With PBEsol ΔSCF on r²SCAN+rVV10 geometries, we obtain for a Cl atom (in Cl5Si2; bonded to Si; one of 5 alike) of the adsorbed product of the step O-H* + Si2Cl6 → O-Si(SiCl3)Cl2* + HCl (SiCl3 = trichlorosilyl) on α-cristobalite SiO2(101) with 4.9 single silanols per nm² (coverage 0.61 per nm²) (remark: not checked against measurements; the product may have lower forms) a Cl 2p3/2 core-level shift with respect to Si-bound Cl in gaseous Si2Cl6 of -0.45 eV.
Calculations on a Cl atom (in Cl3Ti; bonded to Ti, and to 2 Mo of the surface) of the adsorbed product of the step TiCl4 → TiCl3* + Cl* on Mo(110) surface with a 1/2 ML (2×1) oxygen overlayer in threefold sites (adsorbed at a surface density of 0.89 × 10¹⁴ per cm²) with RPBE ΔSCF on r²SCAN+rVV10 geometries (remark: not checked against measurements; the product may have lower forms) yield a chemical shift of the chlorine 2p3/2 binding energy relative to chlorine bonded to titanium in TiCl4 vapour, corrected by adding the work function of the adsorbate-free surface of -2.31 eV.
Calculations on a Cl atom (in BCl2; bonded to B, and to Ru of the surface; one of 2 alike) of the adsorbed product of the step BCl3 → BCl2* + Cl* on bare Ru(0001) slab (adsorbed at a surface density of 0.99 × 10¹⁴ per cm²) with RPBE ΔSCF on r²SCAN+rVV10 geometries (remark: not checked against measurements; the product may have lower forms) yield a chemical shift of the chlorine 2p3/2 binding energy relative to chlorine bonded to boron in BCl3 vapour, corrected by adding the work function of the adsorbate-free surface of -2.77 eV.
Calculations on a Cl atom (in Cl4Mo; bonded to Mo, and to Al of the surface; Cl-Mo 2.55 Å, Cl-surface Al 2.23 Å) of the adsorbed product of the step MoCl5 → MoCl4* + Cl* on Al2O3(0001) (α phase, clean surface) (adsorbed at a surface density of 0.73 × 10¹⁴ per cm²) with HSE06 ΔSCF on r²SCAN+rVV10 geometries (remark: not checked against measurements; the product may have lower forms) yield a Cl 2p3/2 core-level shift with respect to H-bound Cl in gaseous HCl of -2.64 eV.